Computed values

## Mg2GeO4 (Fd-3m), +1.2% uniaxial strain along [001]
HSE06+BSE results
BSE refractive index at 589 nm: 1.847
observed: unstrained Mg2GeO4 (spinel, Fd-3m): refractive index 1.768 (at 589 nm)